First-principles data

At the DFT (r2SCAN) level, H_i point defect near the interface of a-Al₂O₃ on a-In₃GaZn₂O₈ (on the a-In₃GaZn₂O₈ side, 2.5 Å from interface 1, bonds to O: 1 at charge +1, 1 at charge -1) (remark: one site in one model; one charge is only metastable; the glass itself may hold the carrier; the H stays a proton, with its electrons on the stack's own atoms; the same calculation in HSE06 missed its lab check) shows an Et − Ev (+1/-1), a-In₃GaZn₂O₈ of 2.02 eV. At the DFT (r2SCAN) level, V_O defect in the interface region of a-HfO₂ on a-In₃GaZn₂O₈ (at a depth of 6.6 Å in amorphous In₃GaZn₂O₈ from interface 2, with 1 Ga, 1 In and 1 Zn nearest neighbors) (remark: one site in one model; a metastable level in HSE06; the glass itself may hold the carrier; the defect moves or rebonds away from this site; a nearby site is lower; a lower state of another sort isn't counted; the same calculation in HSE06 missed its lab check) shows an Et − Ev (+1/0), a-In₃GaZn₂O₈ of 0.40 eV.